When selenium on the tellurium site (SeTe) (next to 1 Cd and 3 Zn) in trigonal Cd2Zn2S3Te (P3m1) (1 in every 6 substituted) is calculated with HISS, the calculated E_gap (HOMO-LUMO) is 0.757 eV.

When a neutral Cd-on-Sb antisite in NaCdSb (P4/nmm) (24-atom cell, from the pure elements) is calculated with r2SCAN (remark: doubtful), the E_f is 1.61 eV.